Computed values

According to PBEsol, a film with its surfaces parallel to the (100) planes of Al4 Sr1 (thickness ≈ 11 Å, In substituted for the outermost Al) has a vacuum work function of 3.87 eV.